DFT results

Formula; Space group; Case; Theory; Remark; Result
MoOF₃/Mo(111); -; -; optB88-vdW//rev-vdW-DF2; "the same calculation in rev-vdW-DF2 missed its lab check; some starts fell apart, so it may be short-lived"; "surface binding energy of the adsorbate, Eb (negative if bound) -5.60 eV; E_form using solid Mo and HF, H₂O and H₂ gases as references -5.91 eV"
atomic Ti adsorbed on the Si-terminated (111) surface of TiSi₂ (Strukturbericht C54); -; top atoms shifted to the lowest form found in the cut's own cell, with a the shortest axis and c the longest; r2SCAN + transition-state theory with r2SCAN vibrations; "this method missed its lab check on pure metals' adatoms; a lower path may exist; the path runs obliquely to this direction"; "log10[Dd (cm²/s)] along [1̄10] at T = 300 °C -16.8; log10 of the surface diffusion coefficient for mass transport times layer thickness, δD_s in cm³/s, at 100 °C along [1̄10] for the stoichiometric crystal -43.0; log10 of the surface diffusion coefficient for mass transport times layer thickness, δD_s in cm³/s, at 300 °C along [1̄10] for the stoichiometric crystal -32.0; log10 of the surface diffusion coefficient for mass transport times layer thickness, δD_s in cm³/s, at 400 °C along [1̄10] for the stoichiometric crystal -29.0"
magnesium-doped ZnO, hexagonal BN-like polymorph with planarity enforced, 25% cation-site doping; -; stress-free, one quasi-random Zn36Mg12O48 cell; GGA-PBEsol; not checked against measurements; "a 3.437 Å; unit-cell edge c 4.391 Å"
HCl-adsorbed hydroxylated hexagonal La₂O₃(0001) (3.3 HCl nm⁻², rearranged OH termination); -; removal of one surface atom as H2O(g), 1.20 nm² cell; HSE06//r2SCAN+rVV10; "not checked against measurements; a rebuilt layer, which a real surface needn't reach; an upper bound"; removal energy at the easiest site found, with any ligands taken from the surface 1.29 eV
antipolar o-Hf₀.₅Zr₀.₅O₂ (Pbca) with 3.12% Mg cation substitution compensated by 1.56% vacancies on the O sublattice; -; clamped to the polar phase's (001) plane at -2% biaxial strain, in its own lowest orientation, one quasi-random Zr16Hf15MgO63 cell; r2SCAN+rVV10; not checked against measurements; film energy relative to the polar orthorhombic phase (Pca2_1) film -45.1 meV per formula unit
beta-Si3N4; P63/m; Nb on Si's site, net spin 1 μB at charge 0 and 2 μB at charge -1; DD-r2SCAN; such barriers missed their lab check, and real ones can be far lower; non-radiative electron-capture barrier by Marcus theory, starting from charge state 0 0.86 eV
Zn-Hf co-doped wurtzite AlN with 16.7% Zn and 16.7% Hf on the cation sites; -; stress-free, one quasi-random Al32Zn8Hf8N48 cell, uniform polarization reversal through the layered hexagonal structure; HSE06 on r2SCAN+rVV10 geometries; not checked against measurements; activation barrier for ferroelectric switching 160.0 meV per formula unit
Si(110) with adsorbed H covering the rest of the surface; -; "band of the symmetric As-H stretch of AsH2 bonded to Si (mixed with the Si-H stretch of SiH bonded to three Si; one mode per cell) at the reacting site after the step AsH3(g) → AsH2* + H* (at two bonded surface atoms (bare Si and bare Si)), 1.3 nm² cell"; GGA-PBEsol; the product may have lower forms; mean length of the bonds involved in the stretch 1.533 Å